Calculated properties

| compound | symmetry | method | result |
|---|---|---|---|
| Sr6IrAu3 | P21/c | r2SCAN meta-GGA | plasma frequency ωp 1.50 eV; square root of the mean-square Fermi velocity 2.72 ×10⁵ m/s; λ × ρ0 66.8 ×10⁻¹⁶ Ω m²; lowest Drude plasma frequency 1.06 eV; highest plasma frequency ωp in any direction 2.00 eV; resistivity–mean free path product along the best axis 42.0 ×10⁻¹⁶ Ω m² |
| Ni8Ga2P | Immm | r2SCAN meta-GGA | plasma frequency ωp 3.68 eV; square root of the mean-square Fermi velocity 3.16 ×10⁵ m/s; λ × ρ0 13.0 ×10⁻¹⁶ Ω m²; lowest Drude plasma frequency 3.05 eV; highest plasma frequency ωp in any direction 4.08 eV; resistivity–mean free path product along the best axis 9.98 ×10⁻¹⁶ Ω m² |
| Pd3Pt12Cu | P4/mmm | r2SCAN meta-GGA | plasma frequency ωp 5.41 eV; square root of the mean-square Fermi velocity 3.50 ×10⁵ m/s; λ × ρ0 6.94 ×10⁻¹⁶ Ω m²; lowest Drude plasma frequency 4.81 eV; highest plasma frequency ωp in any direction 5.69 eV; resistivity–mean free path product along the best axis 6.30 ×10⁻¹⁶ Ω m² |
| CaNi2In9 | P6/mmm | r2SCAN meta-GGA | plasma frequency ωp 4.37 eV; square root of the mean-square Fermi velocity 6.46 ×10⁵ m/s; λ × ρ0 17.9 ×10⁻¹⁶ Ω m²; lowest Drude plasma frequency 4.31 eV; highest plasma frequency ωp in any direction 4.49 eV; resistivity–mean free path product along the best axis 17.1 ×10⁻¹⁶ Ω m² |
| SrPd3Cu2 | P6/mmm | r2SCAN meta-GGA | plasma frequency ωp 4.01 eV; square root of the mean-square Fermi velocity 5.61 ×10⁵ m/s; λ × ρ0 18.2 ×10⁻¹⁶ Ω m²; lowest Drude plasma frequency 3.71 eV; highest plasma frequency ωp in any direction 4.55 eV; resistivity–mean free path product along the best axis 17.4 ×10⁻¹⁶ Ω m² |
| Zr3Pd2Al | P4/mmm | r2SCAN meta-GGA | plasma frequency ωp 4.44 eV; square root of the mean-square Fermi velocity 3.93 ×10⁵ m/s; λ × ρ0 10.7 ×10⁻¹⁶ Ω m²; lowest Drude plasma frequency 4.43 eV; highest plasma frequency ωp in any direction 4.44 eV; resistivity–mean free path product along the best axis 10.3 ×10⁻¹⁶ Ω m² |
| Sb3As2 | R-3m | r2SCAN+rVV10 | plasma frequency ωp 10.01 eV; square root of the mean-square Fermi velocity 15.0 ×10⁵ m/s; λ × ρ0 7.56 ×10⁻¹⁶ Ω m²; lowest Drude plasma frequency 9.99 eV; highest plasma frequency ωp in any direction 10.05 eV; resistivity–mean free path product along the best axis 7.38 ×10⁻¹⁶ Ω m² |
| CaMgP | I4/mmm | r2SCAN meta-GGA | plasma frequency ωp 0.77 eV; square root of the mean-square Fermi velocity 2.30 ×10⁵ m/s; λ × ρ0 200 ×10⁻¹⁶ Ω m² |